Compound	Case	Functional	Remark	Result
α-SiO₂(0001) (quartz) with 9.7 geminal Si–OH groups per nm²	N atom (in a molecule with no bond to the surface; bonded to 2 H and 2 C; donating 2 H bonds to O) of intact adsorbed HNMe2, surface concentration Γ = 0.70 nm⁻²	PBEsol ΔSCF on r2SCAN+rVV10 geometries	not checked against measurements	core-level N 1s binding-energy shift (relative to N bonded to H and 2 C in gaseous HNMe2) 1.78 eV
(0001) face of beta-Si₃N₄ bearing 6.0 NH₂ and 6.0 NH species per square nanometre	N atom (in ClH3NSi; bonded to 2 H and Si; accepting an H bond from N) of the adsorbed product of the step N-SiHCl2* + NH3 → N-SiHCl(NH2)* + HCl (earlier: SiHCl3 binds at N-H and loses Cl as HCl), surface concentration Γ = 0.67 nm⁻²	PBEsol ΔSCF on r2SCAN+rVV10 geometries	not checked against measurements; the product may have lower forms	N 1s binding energy shift relative to N bonded to 3 H in gas-phase NH₃ -2.14 eV